Simulation summary

[PET-OMat-S (machine-learned potential)] SnNi3Ge2 (P6/mmm): bulk elastic modulus = 129 GPa
[PBEsol] Mg2Cd4SeTe5 (P3m1, no. 156): bulk elastic modulus = 41 GPa
[PBEsol] Be2HgZnS4 (R3m, no. 160): bulk elastic modulus = 78 GPa
[PET-MAD-S 1.6 (machine-learned potential)] In2AsAlSb4 (Pm, no. 6): bulk elastic modulus = 40 GPa
[PET-MAD-S 1.6 (machine-learned potential)] Al2Ga2SnAs2Se (C2, no. 5): bulk elastic modulus = 56 GPa
[MACE-MPA-0 (machine-learned potential)] Mg2YIn5O2 (I4/mmm): bulk elastic modulus = 33 GPa
[PET-OMAD-S (machine-learned potential)] In3GaSb4 (P-4m2): bulk elastic modulus = 42 GPa
[PET-OMAD-S+D3(BJ) (machine-learned potential)] Mg2CdZnSe4 (I-42m, no. 121): bulk elastic modulus = 54 GPa
[PET-OMat-S (machine-learned potential)] AuInTe4 (C2/m, no. 12): bulk elastic modulus = 21 GPa
[rVV10] Hf3Sn2S5Se5 (P3m1): bulk elastic modulus = 36 GPa
[PET-OMat-S (machine-learned potential)] NiAuAl2 (R3m, no. 160): bulk elastic modulus = 118 GPa
[LDA] ScSeCl (Pmmn, no. 59): bulk elastic modulus = 35 GPa